Compound, Case, Method, Remark, Result
otherwise H-terminated Ge(110), "reaction GeH3SiH3(g) → GeH3* + SiH3* (dissociative adsorption) at two bonded surface atoms (bare Ge and bare Ge), 1.36 nm² cell", HSE06-D3(BJ)//r2SCAN+rVV10 with a ωB97M-V cluster correction, not checked against measurements, "energy of adsorption before reaction, with negative values for bound states -0.53 eV"
"alpha-cristobalite SiO2 (101) surface, single silanol coverage 4.9 /nm²", "reaction O-SiMe3* + Ta(NMe2)5 → O-Ta(NMe2)4* + SiMe3(NMe2) (inhibitor's displacement; following O-H* + SiMe3(NMe2) → O-SiMe3* + HNMe2; the grafted Si is bonded to one O of the surface), 1.63 nm² cell", RPBE//r2SCAN+rVV10, not checked against measurements, "energy of adsorption before reaction, with negative values for bound states 0.62 eV; energy of the separated products relative to the separated reactants 0.44 eV; energy change from the separated reactants to the separated products, at the energetically preferred site found 0.36 eV; energy change from separated reactants to products still adsorbed on the surface 1.05 eV; desorption energy of the gas-phase product -0.60 eV"